First-principles data

Crystal  Functional  Remark  Thermal conductivity (Allen-Feldman, 300 K) [W/mK]  Thermal diffusivity at 300 K [mm²/s]
non-crystalline Sn$_{0.4}$Zn$_{0.29}$Al$_{0.18}$Ga$_{0.13}$O$_{1.555}$  r²SCAN+rVV10  a learned potential made the glass; this method failed its lab check; its conductivities tend to be low  0.813  0.318